Simulation summary

Task: estimate the HSE06 result for YB (Cmcm, orthorhombic).
Answer: calculated band gap E_g 0.0 eV

Task: estimate the AM05 result for MoRu2 (C2/m, monoclinic) (+2% [100] uniaxial strain).
Answer: calculated band gap E_g 0.0 eV

Q: What does r²SCAN give for γ-MgH2 (Pbcn) (+1.6% uniaxial strain along [010], other dimensions held)?
A: The calculated band gap E_g is 4.4 eV.

Q: What does r²SCAN give for Ta4Nb5 (P-3m1, trigonal)?
A: The calculated band gap E_g is 0.0 eV.

Task: estimate the HSE06+D3(BJ) result for TlGaSTe (P3m1, trigonal).
Answer: calculated band gap E_g 0.0 eV

Q: What does BEEF-vdW give for AgNi8In3 (R3m, rhombohedral)?
A: The calculated band gap E_g is 0.0 eV.

Task: estimate the HSE06 result for Ti9Al3CN2 (P-3m1, trigonal).
Answer: calculated band gap E_g 0.0 eV

Q: What does rVV10 give for C14H4S12 (P-1, triclinic) (under an applied pressure of 6 GPa)?
A: The calculated band gap E_g is 0.6 eV.

Q: What does HSE06 give for Rb2AgYF6 (Fm-3m, cubic)?
A: The calculated band gap E_g is 4.8 eV.

Task: estimate the SOGGA result for YHfPt2 (P4/mmm, tetragonal).
Answer: calculated band gap E_g 0.0 eV

Task: estimate the LDA result for SnGeSe4 (P-42c) (remark: doubtful: it relaxed to a cell whose proportions differ from the given one's by over 8%).
Answer: calculated band gap E_g 0.1 eV

Q: What does LDA give for RbKTiCl6 (I-4, tetragonal) (using the RbKZrCl6 cell parameters)?
A: The calculated band gap E_g is 2.1 eV.